Computed values

With DFT (LDA), we obtain for Hf substituting for Nb (next to 3 C and 3 O) in Nb2CO (space group P-62m) (5.56% Hf) a unit-cell parameter a of 5.226 angstrom, a c-axis lattice parameter of 5.826 angstrom, an average distance from the impurity site to the 6 nearest atoms of 2.192 angstrom and a relative change in mean atomic volume of 0.436 %.
Calculations on the (11-20) surface plane of magnesium germanium nitride (MgGeN2) (space group P3m1, No. 156) (film 9.7 angstroms in thickness) with DFT-PBE yield an electron affinity (EA) of 4.1 eV.
Calculations on the (110) surface plane of Ru2 Ta1 Ti1 (space group Fm-3m, No. 225) (film 8.8 angstroms in thickness) with DFT-PBE yield a γ_surf of 2.2 J/m^2.
Calculations on O6 Pb1 Sr1 Ti2 (space group I-42m, No. 121) with DFT-PBEsol yield an E_form of -2.8 eV/atom.
Calculations on a sheet of Ga2SeS (space group P3m1) (1 layer) with PBE+D3(BJ) (remark: doubtful) yield an ionization energy of 6.2 eV.
With vdW-DF-cx, we obtain for Be6 Co2 Fe1 Mn1 Zn6 (space group I-42m, No. 121) (remark: doubtful: it includes the strain energy of another functional's geometry) a mixing energy relative to Be3MnCoZn3 and Be3FeCoZn3 in the P-4m2 structure of -1.741 meV/atom.
Calculations on the (110) surface plane of Ga2 Li1 Ru1 (space group Fm-3m, No. 225) (film 10.7 angstroms in thickness) with DFT-r2SCAN yield a work function Φ of 4.3 eV.
Calculations on P substituting for C in TaNbCN (space group R3m) (1 in 7) with DFT (LDA) yield a unit-cell parameter a of 3.146 angstrom, a c-axis lattice parameter of 15.39 angstrom, an average distance from the impurity site to the 6 nearest atoms of 2.411 angstrom and a relative change in mean atomic volume of 2.880 %.
Calculations on the (11-20) surface plane of Al1 N2 Y1 (space group P3m1, No. 156) (film 8.6 angstroms in thickness) with DFT-PBEsol yield an ionization energy of 3.9 eV.
With MACE-MPA-0 (machine-learned potential), we obtain for Br2 Cs1 I1 Tl1 (space group P4/mmm, No. 123) a bulk modulus B_0 of 16 GPa.
Calculations on the (010) surface plane of As1 Ga3 P2 (space group Imm2, No. 44) (film 17.5 angstroms in thickness) with DFT-PBEsol yield a γ_surf of 0.9 J/m^2.
With DFT (LDA), we obtain for the (11-20) surface plane of ordered Hg0.8Zn0.2Te (space group R3m, No. 160) (film 6.8 angstroms in thickness) (remark: doubtful: it includes the strain energy of another functional's geometry) a γ_surf of 0.3 J/m^2.
With MACE-MPA-0 (machine-learned potential), we obtain for the (0001) surface plane of D019 Mg3Sn (film 10.3 angstroms in thickness) a γ_surf of 0.5 J/m^2.
Calculations on ordered W0.5Mo0.5O3 (space group P4/nmm, No. 129) with HSEsol yield a calculated largest energy gap near the Fermi level of 1.166 eV and a calculated occupied-unoccupied gap of 1.166 eV.
Calculations on N at the O position (NO) (next to 1 Mg and 3 Zn) in ordered Mg0.5Zn0.5O (space group P3m1, No. 156) (biaxial ε_∥ = +2.4% on (0001), 5.56% N) with HSE06@PBE yield a calculated occupied-unoccupied gap of 1.819 eV, a net magnetic moment of the simulation cell (spin only) of 1 μ_B and a largest atomic spin magnetic moment of 0.238 μ_B.
With DFT-PBE, we obtain for the (100) surface plane of Ge3 Si2 Sn1 (space group Pmn2_1, No. 31) (6.2 Å thick hydrogen-passivated film) an electron affinity (EA) of 3.3 eV.